[r2SCAN] La₃In₄ (Cmcm): average QTAIM atomic volume of La = 27.4 Å³, average QTAIM atomic volume of In = 33.7 Å³
[r2SCAN] LaIrIn (P-62m): average QTAIM atomic volume of La = 21.4 Å³, average QTAIM atomic volume of Ir = 27.4 Å³, average QTAIM atomic volume of In = 20.9 Å³
[r2SCAN] Sc₃MnAl₃Ge₂ (P6̄2m): average QTAIM atomic volume of Sc = 11.7 Å³, average QTAIM atomic volume of Mn = 24.6 Å³, average QTAIM atomic volume of Al = 12.8 Å³, average QTAIM atomic volume of Ge = 29.3 Å³
[r2SCAN] Sr₃PtIn (C2/m): average QTAIM atomic volume of Sr = 25.7 Å³, average QTAIM atomic volume of Pt = 40.6 Å³, average QTAIM atomic volume of In = 59.7 Å³
[r2SCAN] Tm₃Ru₄Ge₁₃ (Pm3̄n): average QTAIM atomic volume of Tm = 15.3 Å³, average QTAIM atomic volume of Ru = 18.2 Å³, average QTAIM atomic volume of Ge = 18.4 Å³
[r2SCAN] Zr₃NiBi (P2₁/m): average QTAIM atomic volume of Zr = 18.1 Å³, average QTAIM atomic volume of Ni = 18.5 Å³, average QTAIM atomic volume of Bi = 33.7 Å³
[r2SCAN] Na₂Cu₂PuSe₄ (C2/m): average QTAIM atomic volume of Na = 10.2 Å³, average QTAIM atomic volume of Cu = 13.9 Å³, average QTAIM atomic volume of Pu = 19.6 Å³, average QTAIM atomic volume of Se = 33.3 Å³
[r2SCAN] ordered LaAu₂Sn₁.₅Ge₀.₅ (P4̄m2): average QTAIM atomic volume of La = 24.2 Å³, average QTAIM atomic volume of Au = 25.8 Å³, average QTAIM atomic volume of Sn = 21.9 Å³, average QTAIM atomic volume of Ge = 20.0 Å³
[r2SCAN] CoSn₄Bi (C2/c): average QTAIM atomic volume of Co = 13.8 Å³, average QTAIM atomic volume of Sn = 27.5 Å³, average QTAIM atomic volume of Bi = 33.1 Å³
[r2SCAN+rVV10] Sr2CaYTe4 (P2/m): average QTAIM atomic volume of Sr = 20.2 Å³, average QTAIM atomic volume of Ca = 14.7 Å³, average QTAIM atomic volume of Y = 17.6 Å³, average QTAIM atomic volume of Te = 48.1 Å³
[r2SCAN] Sr₂NiCu₃Ge₄ (P4̄m2): average QTAIM atomic volume of Sr = 17.7 Å³, average QTAIM atomic volume of Ni = 15.6 Å³, average QTAIM atomic volume of Cu = 15.9 Å³, average QTAIM atomic volume of Ge = 20.8 Å³
[r2SCAN+U] PuCm₂O₆ (P3̄m1): average QTAIM atomic volume of Pu = 14.2 Å³, mean atomic basin volume of curium from Bader analysis = 15.6 Å³, average QTAIM atomic volume of O = 12.3 Å³
[r2SCAN] PdPt₄Ag (P4/mmm): average QTAIM atomic volume of Pd = 13.8 Å³, average QTAIM atomic volume of Pt = 16.1 Å³, average QTAIM atomic volume of Ag = 14.7 Å³
[r2SCAN] Ti₄Ni₃Ru (P4/mmm): average QTAIM atomic volume of Ti = 9.9 Å³, average QTAIM atomic volume of Ni = 16.3 Å³, average QTAIM atomic volume of Ru = 21.0 Å³
[r2SCAN] Mg₂Pd₄AuSb (R3̄m): average QTAIM atomic volume of Mg = 5.6 Å³, average QTAIM atomic volume of Pd = 20.0 Å³, average QTAIM atomic volume of Au = 21.1 Å³, average QTAIM atomic volume of Sb = 19.4 Å³
[r2SCAN] ScPd₆Ag (P4/mmm): average QTAIM atomic volume of Sc = 9.7 Å³, average QTAIM atomic volume of Pd = 16.7 Å³, average QTAIM atomic volume of Ag = 15.1 Å³
[r2SCAN] Li₂ZnRhF₈ (Cmmm): average QTAIM atomic volume of Li = 3.0 Å³, average QTAIM atomic volume of Zn = 9.1 Å³, average QTAIM atomic volume of Rh = 10.4 Å³, average QTAIM atomic volume of F = 13.4 Å³
[r2SCAN] Li₆Ac₂O₅(O₂) (P1̄): average QTAIM atomic volume of Li = 3.0 Å³, average QTAIM atomic volume of Ac = 22.1 Å³, average QTAIM atomic volume of O = 16.5 Å³
[r2SCAN] YNbRu2 (Fm-3m): average QTAIM atomic volume of Y = 12.7 Å³, average QTAIM atomic volume of Nb = 15.0 Å³, average QTAIM atomic volume of Ru = 20.8 Å³
[r2SCAN+rVV10] Ba₅PtAs₂O (Cmc2₁): average QTAIM atomic volume of Ba = 28.8 Å³, average QTAIM atomic volume of Pt = 39.0 Å³, average QTAIM atomic volume of As = 44.1 Å³, average QTAIM atomic volume of O = 18.1 Å³
[r2SCAN+U] AgCuMnCl6 (C2/c): average QTAIM atomic volume of Ag = 18.9 Å³, average QTAIM atomic volume of Cu = 10.9 Å³, average QTAIM atomic volume of Mn = 10.0 Å³, average QTAIM atomic volume of Cl = 26.8 Å³
[r2SCAN] MnPd₃Cu (C2/c): average QTAIM atomic volume of Mn = 10.8 Å³, average QTAIM atomic volume of Pd = 16.3 Å³, average QTAIM atomic volume of Cu = 11.7 Å³
[r2SCAN] CoRhP (P4/nmm): average QTAIM atomic volume of Co = 9.2 Å³, average QTAIM atomic volume of Rh = 14.3 Å³, average QTAIM atomic volume of P = 11.9 Å³
[r2SCAN] Tb₂Fe₁₇C₃ (R3̄m): average QTAIM atomic volume of Tb = 15.6 Å³, average QTAIM atomic volume of Fe = 12.5 Å³, average QTAIM atomic volume of C = 10.5 Å³
[r2SCAN+rVV10] 1T-SiTe2 (P-3m1): average QTAIM atomic volume of Si = 13.9 Å³, average QTAIM atomic volume of Te = 34.9 Å³
[r2SCAN+rVV10] BaBiP (Cmcm): average QTAIM atomic volume of Ba = 28.3 Å³, average QTAIM atomic volume of Bi = 38.5 Å³, average QTAIM atomic volume of P = 28.8 Å³
[r2SCAN] V₃Rh₅Pd (P6₃/mcm): average QTAIM atomic volume of V = 9.2 Å³, average QTAIM atomic volume of Rh = 16.1 Å³, average QTAIM atomic volume of Pd = 15.8 Å³
[r2SCAN] Zr₈Ag (I4/mmm): average QTAIM atomic volume of Zr = 21.9 Å³, average QTAIM atomic volume of Ag = 25.6 Å³
[r2SCAN] Pt₄Cu₃Ga₂ (C2/m): average QTAIM atomic volume of Pt = 17.8 Å³, average QTAIM atomic volume of Cu = 10.7 Å³, average QTAIM atomic volume of Ga = 10.3 Å³
[r2SCAN] Sr₄HfN₄ (P1̄): average QTAIM atomic volume of Sr = 19.3 Å³, average QTAIM atomic volume of Hf = 13.9 Å³, average QTAIM atomic volume of N = 21.1 Å³
[r2SCAN] Cr₃Ni₁₂In (P4/mmm): average QTAIM atomic volume of Cr = 9.8 Å³, average QTAIM atomic volume of Ni = 11.6 Å³, average QTAIM atomic volume of In = 13.8 Å³
[r2SCAN+rVV10] C₁₆H₁₂HgN₆O₄ (P1̄): average QTAIM atomic volume of Hg = 21.1 Å³, average QTAIM atomic volume of C = 9.9 Å³, average QTAIM atomic volume of O = 16.0 Å³, average QTAIM atomic volume of N = 14.1 Å³, average QTAIM atomic volume of H = 6.2 Å³